{"formula": "cubic HfC (100)/SiO₂ (001) [P4₁2₁2] junction", "xc": "r2SCAN+rVV10", "minimum atom–atom distance between film and substrate [angstrom]": 1.86}
{"formula": "cubic Rh (100)/cubic TmN (100) junction", "xc": "r2SCAN+rVV10", "minimum atom–atom distance between film and substrate [angstrom]": 2.19, "interface dipole potential [eV]": 1.90}
{"formula": "tetragonal Ti₅Si₄ (001)/tetragonal Ba₂ZrO₄ (001) junction", "xc": "r2SCAN+rVV10", "minimum atom–atom distance between film and substrate [angstrom]": 1.91, "interface dipole potential [eV]": 3.16}
{"formula": "tetragonal ZrS (001)/orthorhombic CsS (011) junction", "xc": "r2SCAN+rVV10", "minimum atom–atom distance between film and substrate [angstrom]": 3.53, "interface dipole potential [eV]": 0.88}
{"formula": "hexagonal V₂AlC (0001)/orthorhombic AlInN₂ (100) [wurtzite (11-20)] junction", "xc": "r2SCAN+rVV10", "minimum atom–atom distance between film and substrate [angstrom]": 1.87, "interface dipole potential [eV]": 1.66}
{"formula": "tetragonal Zr₂Ni (211)/orthorhombic BaAu₂P₄ (001) junction", "xc": "r2SCAN+rVV10", "minimum atom–atom distance between film and substrate [angstrom]": 2.25}
{"formula": "tetragonal NbPd₃ (001)/monoclinic ZnAs₂ (100) junction", "xc": "r2SCAN+rVV10", "minimum atom–atom distance between film and substrate [angstrom]": 2.45, "interface dipole potential [eV]": 0.80}
{"formula": "tetragonal Ir₃Si (001)/hexagonal BN (0001) junction", "xc": "r2SCAN+rVV10", "minimum atom–atom distance between film and substrate [angstrom]": 3.06, "interface dipole potential [eV]": 1.04}
{"formula": "P63/mmc Tc(0001) on P-6m2 InSe(0001)", "xc": "r2SCAN+rVV10", "minimum atom–atom distance between film and substrate [angstrom]": 2.58, "interface dipole potential [eV]": 0.35}
{"formula": "cubic GaAs (100)/orthorhombic SrBi₂Ta₂O₉ (100) junction", "xc": "r2SCAN+rVV10", "minimum atom–atom distance between film and substrate [angstrom]": 1.88, "interface dipole potential [eV]": 0.31}
{"formula": "orthorhombic PtSi (101)/tetragonal InGaP₂ (112) [zincblende (110)] junction", "xc": "r2SCAN+rVV10", "minimum atom–atom distance between film and substrate [angstrom]": 2.27, "interface dipole potential [eV]": 0.32}
{"formula": "cubic TmAu (110)/cubic Lu₂O₃ (110) junction", "xc": "r2SCAN+rVV10", "minimum atom–atom distance between film and substrate [angstrom]": 2.14, "interface dipole potential [eV]": 2.15}
{"formula": "tetragonal FePt (100)/rhombohedral Sb₂Te₂Se (0001) junction", "xc": "r2SCAN+rVV10", "minimum atom–atom distance between film and substrate [angstrom]": 2.69, "interface dipole potential [eV]": 0.49}
{"formula": "Fm-3m NbC(100) on P6/mmm Li3N(11-20)", "xc": "r2SCAN+rVV10", "minimum atom–atom distance between film and substrate [angstrom]": 1.98, "interface dipole potential [eV]": 1.22}
{"formula": "cubic Ir (110)/orthorhombic LaCrO₃ (001) junction", "xc": "r2SCAN+rVV10", "minimum atom–atom distance between film and substrate [angstrom]": 1.95, "interface dipole potential [eV]": 0.74}
{"formula": "Fm-3m LaMg3(100) on C2/c Y2MoO6(100)", "xc": "r2SCAN+rVV10", "minimum atom–atom distance between film and substrate [angstrom]": 1.95, "interface dipole potential [eV]": -0.84}